α-cristobalite SiO2(101) with 4.9 single silanols per nm², reaction O-H* + CrO2Cl2 → O-CrO2Cl* + HCl (first ligand exchange), 1.63 nm² cell; rev-vdW-DF2//r2SCAN+rVV10 (remark: r2SCAN+rVV10 missed its lab check on barriers); activation barrier (from the adsorbed state) 0.70 eV; transition-state energy (relative to the separated reactants) 0.34 eV; reverse barrier (from the adsorbed products) 0.49 eV; overall barrier (largest rise from any state to a later one, desorption included) 0.70 eV
clean Ge(001)-(2×1) apart from the reaction site, reaction SiH2Cl* → SiHCl* + H* (decomposition of an adsorbed fragment; the group's H moves to a surface Ge atom that is three or more bonds from its site, and its Si atom bonds to a surface Ge atom that is two bonds from its site) at the two atoms of one dimer (Ge-SiH2Cl and Ge-Cl), A = 2.56 nm² per surface cell; r2SCAN+rVV10 (remark: this method missed its lab check on barriers; a higher saddle may lie on the way; a state with two lone dangling bonds may have a lower, spin-polarized form; other bonds change too; the reference surface relaxed to a lower form); activation barrier 1.32 eV; reverse barrier 1.01 eV